Crystal & Symmetry & Case & Functional & Result \\
\hline
TaPt2S4Se2 & P-3m1, #164 & using the TaSn2S4Se2 cell parameters & LDA & average DOS within approximately ±0.2 eV of the Fermi level 0.307 states/eV per atom \\
niobium diarsenide & I4/mmm, #139 & using the WAs2 cell parameters & LDA & average DOS within approximately ±0.2 eV of the Fermi level 0.765 states/eV per atom; average v_F 4.596 10⁵ m/s \\
HfWCoSi2 & I-4m2, #119 & (001) plane strained biaxially by +3% & r²SCAN+rVV10 & average DOS within approximately ±0.2 eV of the Fermi level 0.644 states/eV per atom; spin polarization ratio near the Fermi energy -12.16 %; maximum site-projected spin moment 1.331 μB \\
AlGa3P2Sb2 & Cm & - & WC & average DOS within approximately ±0.2 eV of the Fermi level 0.320 states/eV per atom \\
NiCuAl2 & P4/mmm, #123 & +3% uniaxial deformation along [001], cell otherwise fixed & PBEsol & average DOS within approximately ±0.2 eV of the Fermi level 0.229 states/eV per atom; average v_F 9.132 10⁵ m/s; strain-induced change in total energy 5.581 meV per atom; tension-positive uniaxial stress 4.862 GPa \\
FePtPdNi & Pmmm, #47 & (010) plane strained biaxially by -3.6% & WC & average DOS within approximately ±0.2 eV of the Fermi level 0.929 states/eV per atom; average v_F 3.020 10⁵ m/s; spin polarization ratio near the Fermi energy -53.43 %; maximum site-projected spin moment 3.177 μB \\
AuO2 & Fm-3m & - & PBEsol & average DOS within approximately ±0.2 eV of the Fermi level 0.822 states/eV per atom; average v_F 3.280 10⁵ m/s \\
MgIn3 & Pm-3m, #221 & - & r2SCAN & average DOS within approximately ±0.2 eV of the Fermi level 0.356 states/eV per atom; average v_F 13.55 10⁵ m/s \\
W2Ni3Co3 & Amm2, #38 & - & WC & average DOS within approximately ±0.2 eV of the Fermi level 0.783 states/eV per atom \\
1T-titanium diselenide & - & (0001) plane strained biaxially by -1.6% & PBE+D3(BJ) & average DOS within approximately ±0.2 eV of the Fermi level 0.326 states/eV per atom; average v_F 4.494 10⁵ m/s; strain-induced change in total energy 4.827 meV per atom; average of the two in-plane principal stresses (tension taken as positive) -2.218 GPa \\
Be2RuPt & P4/mmm & +2.4% shear strain between [100] and [001] & r²SCAN+rVV10 & average DOS within approximately ±0.2 eV of the Fermi level 0.572 states/eV per atom; average v_F 5.161 10⁵ m/s \\
MnFePd6 & P4/mmm, #123 & using the MnFeNi6 cell parameters & PBEsol & average DOS within approximately ±0.2 eV of the Fermi level 0.713 states/eV per atom; spin polarization ratio near the Fermi energy -5.51 %; maximum site-projected spin moment 3.202 μB \\
B2 CoGa & - & (001) plane strained biaxially by -4.5% & r2SCAN & average DOS within approximately ±0.2 eV of the Fermi level 0.480 states/eV per atom; average v_F 4.154 10⁵ m/s; strain-induced change in total energy 23.38 meV per atom; average of the two in-plane principal stresses (tension taken as positive) -6.891 GPa \\
RbSbRu2O6 & P4/mmm & - & r2SCAN & average DOS within approximately ±0.2 eV of the Fermi level 0.410 states/eV per atom \\
LaZn2 & Imma, #74 & - & PBEsol & average DOS within approximately ±0.2 eV of the Fermi level 0.812 states/eV per atom \\
AgAu2Sn & F-43m, #216 & - & SCAN & average DOS within approximately ±0.2 eV of the Fermi level 0.263 states/eV per atom; average v_F 9.742 10⁵ m/s \\